Q: What does r2SCAN give for Sc2ZrRu3 in P4/mmm, No. 123?
A: The ε′(633 nm) is 6.6 and the imaginary dielectric function ε2(633 nm) is 18.

Q: What does r2SCAN give for Ba2Ga5Ge in Cmcm, No. 63?
A: The ε′(633 nm) is 3.0 and the imaginary dielectric function ε2(633 nm) is 23.